DFT results

Task: estimate the rev-vdW-DF2 result for the elementary step HCOOH* ⟶ HCOO* + H* on a Rh(111) surface precovered with hexafluoroacetylacetonate at 1.3 nm⁻² (1.57 nm² cell, hfac: hexafluoroacetylacetonate) (remark: this method missed its lab check on clean surfaces' barriers; any barrier to entering the layer is left out).
Answer: energy of the transition state relative to the gas-phase reactant -0.42 eV

Task: estimate the RPBE//rev-vdW-DF2 result for the surface reaction HCOOH_ads → COOH_ads + H_ads on Ir(111) with 3.9 × 10¹⁴ cm⁻² of preadsorbed CO (surface cell area 1.03 nm²) (remark: any barrier to entering the layer is left out).
Answer: energy of the transition state relative to the gas-phase reactant 1.11 eV

Q: What does rev-vdW-DF2 give for the reaction chd* → cyclo[CH2CHCHCHCHCH]* + H* on Ru(0001) precovered with 5.9 CH3 per nm² (1.02 nm² cell, chd: 1,3-cyclohexadiene) (remark: this method missed its lab check on clean surfaces' barriers; any barrier to entering the layer is left out)?
A: The energy of the transition state relative to the gas-phase reactant is -0.99 eV.

Task: estimate the RPBE//rev-vdW-DF2 result for the surface reaction CH$_{3}$CH$_{2}$OH_ads → CH$_{3}$CHOH_ads + H_ads on Mo(110) with 2.9 × 10¹⁴ cm⁻² of preadsorbed (CH$_{3}$)$_{3}$CN (surface cell area 1.75 nm²) (remark: any barrier to entering the layer is left out).
Answer: energy of the transition state relative to the gas-phase reactant 1.63 eV